First-principles data

orthorhombic CuPtBiS3 (space group P212121), substitutional chlorine impurity at the sulfur site (Cl_{S}) (next to 1 Cu and 2 Pt), 1 out of 24 by HSE06 hybrid DFT → substitution energy E_sub 1.06 eV
orthorhombic BaNb4O6 (space group Cmmm), substitutional chlorine impurity at the oxygen site (Cl_{O}) (4-fold site), 1 out of 18 by MACE-MPA-0 (machine-learned potential) → substitution energy E_sub 4.94 eV
monoclinic TlGe3SbTe5 (space group Cm), substitutional iodine impurity at the tellurium site (I_{Te}) (site 3 of 5), 1 out of 15 by r²SCAN+SOC (remark: doubtful: it includes the strain energy of another functional's geometry) → substitution energy E_sub 0.28 eV
Fe2B (space group I4/mcm), Ru substituting for Fe, 1 in 16 by DFT (PBEsol) → substitution energy E_sub 0.58 eV
orthorhombic Zr3Ge2SiN8 (space group Imm2), substitutional bismuth impurity at the zirconium site (Bi_{Zr}) (6-fold site), 1 out of 6 by SevenNet-l3i5 (machine-learned potential) (remark: doubtful: it relaxed to a cell whose proportions differ from the given one's by over 8%) → substitution energy E_sub 5.38 eV
monoclinic K2BaBiH (space group P2/m), substitutional cesium impurity at the barium site (Cs_{Ba}), 1 out of 6 by HSE06 hybrid DFT (remark: doubtful: it includes the strain energy of another functional's geometry) → substitution energy E_sub 1.54 eV
geikielite (magnesium titanate), substitutional rhodium impurity at the titanium site (Rh_{Ti}), 1 out of 8 by r2SCAN meta-GGA → substitution energy E_sub 8.38 eV
monoclinic Cd3SeTe2 (space group Cc), substitutional arsenic impurity at the selenium site (As_{Se}), 1 out of 6 by r2SCAN meta-GGA → substitution energy E_sub 2.06 eV